r2SCAN on r2SCAN+rVV10 geometries run on bare (110)-oriented tungsten surface, surface W atom (bonded to H and 10 W; level with the adsorbate-free surface's top heavy atom; one of 2 alike) beside reacted SiH(NMe2)3 (split into C6H18N3Si (on W) and H (on W)), coverage 0.88 per nm² (remark: other products may be lower) finished: net Bader charge of the tungsten atom in the ground state = 0.09 e, Bader atomic charge q(W) in the core-hole final state, hole charge counted = -0.49 e, initial-state W 4f7/2 CLS range over like atoms (max − min) = 0.06 eV